{"compound": "alpha-NaFeO2-type HfSrN2", "method": "r²SCAN", "ρ_calc [g/cm³]": 8.58, "energy above the convex hull of competing phases [meV atom⁻¹]": 16}
{"compound": "AgMoPO4F2", "space_group": "P2_1/m", "method": "r2SCAN+rVV10", "ρ_calc [g/cm³]": 4.83, "energy above the convex hull of competing phases [meV atom⁻¹]": 80, "E_coh per atom [eV per atom]": 4.95}
{"compound": "PaFe2", "space_group": "P63/mmc", "method": "r²SCAN", "ρ_calc [g/cm³]": 12.03, "energy above the convex hull of competing phases [meV atom⁻¹]": -7, "E_coh per atom [eV per atom]": 5.26, "electronic density of states at the Fermi level N(E_F) [per eV per atom]": 1.41}
{"compound": "In3ScSe6", "space_group": "R-3m", "method": "r2SCAN+rVV10", "ρ_calc [g/cm³]": 5.75, "energy above the convex hull of competing phases [meV atom⁻¹]": 120, "E_coh per atom [eV per atom]": 3.72, "electronic density of states at the Fermi level N(E_F) [per eV per atom]": 0.26}
{"compound": "SrCuIn5", "space_group": "P4mm", "method": "r²SCAN", "ρ_calc [g/cm³]": 6.71, "energy above the convex hull of competing phases [meV atom⁻¹]": 13, "E_coh per atom [eV per atom]": 2.83, "electronic density of states at the Fermi level N(E_F) [per eV per atom]": 0.28}
{"compound": "PtY2Se5", "space_group": "P2_1/m", "method": "r2SCAN+rVV10", "ρ_calc [g/cm³]": 7.00, "energy above the convex hull of competing phases [meV atom⁻¹]": 104, "E_coh per atom [eV per atom]": 4.97}
{"compound": "TiGaSc2O6", "space_group": "R3", "method": "r2SCAN+U", "ρ_calc [g/cm³]": 4.61, "energy above the convex hull of competing phases [meV atom⁻¹]": 86}
{"compound": "SrO2 (strontium peroxide)", "space_group": "C2", "method": "r²SCAN", "ρ_calc [g/cm³]": 4.31, "E_coh per atom [eV per atom]": 4.36, "expt.": "SrO2 (I4/mmm): density 4.78 g/cm³"}
{"compound": "A15 trivanadium silicide", "method": "r²SCAN", "ρ_calc [g/cm³]": 5.87, "energy above the convex hull of competing phases [meV atom⁻¹]": -38, "E_coh per atom [eV per atom]": 5.18, "electronic density of states at the Fermi level N(E_F) [per eV per atom]": 1.21, "expt.": "density 5.74 g/cm³ (specific gravity)"}
{"compound": "Mo7B2", "space_group": "Pmmm", "method": "r²SCAN", "ρ_calc [g/cm³]": 9.41, "energy above the convex hull of competing phases [meV atom⁻¹]": 218, "E_coh per atom [eV per atom]": 5.77, "electronic density of states at the Fermi level N(E_F) [per eV per atom]": 0.75}
{"compound": "Sr8Ni4O15", "space_group": "Pmmm", "method": "r²SCAN", "ρ_calc [g/cm³]": 5.51, "energy above the convex hull of competing phases [meV atom⁻¹]": 30, "E_coh per atom [eV per atom]": 5.06, "electronic density of states at the Fermi level N(E_F) [per eV per atom]": 0.24}
{"compound": "IrScH3", "space_group": "Cmcm", "method": "r²SCAN", "ρ_calc [g/cm³]": 9.02, "energy above the convex hull of competing phases [meV atom⁻¹]": -150, "E_coh per atom [eV per atom]": 4.28, "electronic density of states at the Fermi level N(E_F) [per eV per atom]": 0.10}